Calculated properties

We ran DFT (r2SCAN) on Ru2MnAl (Fm-3m) and found that its V/N is 13.1 Å3/atom.
We ran DFT (r2SCAN) on V2Mn3Ge (Cmmm) and found that its crystal density is 6.77 g/cm^3, its ΔE vs. competing phases is 21 meV/atom, its crystal binding energy relative to isolated atoms is 4.08 eV per atom and its density of states at the Fermi level is 0.26 per eV per atom.